Simulation summary

Crystal & Space group & System & Method & Cutoff frequency for 50% of the phonon heat transport [1/cm] & Cutoff frequency for 90% of the phonon heat transport [1/cm] \\
\hline
AlInMnSe$_{4}$ & I$\bar{4}$ & temperature: 300 K & r²SCAN+rVV10 & 34 & 62 \\
ZnGaCrO4 & Imma & at 300 K & r²SCAN+U & 69 & 172 \\
Zn2GeF8 & C2/m & at 300 K & r²SCAN & 53 & 186 \\
Gd3CuSnS7 & P63 & at 300 K & r²SCAN & 33 & 79 \\
VLiPO$_{4}$ & Cmcm & temperature: 600 K & r²SCAN+U & 100 & 214 \\
orthorhombic CuSrO$_{2}$ & - & temperature: 600 K & r²SCAN & 66 & 226 \\
Nd4N2Te3 & Pnma & at 600 K & r²SCAN+rVV10 & 35 & 422 \\
ZnCd$_{2}$Se$_{2}$S & Cmc2$_{1}$ & temperature: 300 K & r²SCAN+rVV10 & 27 & 68 \\
NbBiCa$_{2}$O$_{6}$ & Cmc2$_{1}$ & temperature: 300 K & r²SCAN & 43 & 353 \\
Sr2NiN2 & I4/mmm & at 600 K & r²SCAN & 84 & 148 \\
Ac2O3 & P-3m1 & at 300 K & r²SCAN & 53 & 233 \\
YNaO$_{2}$ & C2/c & temperature: 600 K & r²SCAN & 67 & 241 \\